{"compound": "tetragonal Al₂AuIr₂CoTi₂", "space_group": "P4̄m2, No. 115", "method": "r²SCAN", "Ti 3d partial density of states at the Fermi level per eV per Ti atom": 0.89, "Co 3d partial density of states at the Fermi level per eV per Co atom": 0.31, "Ir 5d partial density of states at the Fermi level per eV per Ir atom": 0.43, "Au 5d partial density of states at the Fermi level per eV per Au atom": 0.25, "Al 3p partial density of states at the Fermi level per eV per Al atom": 0.29}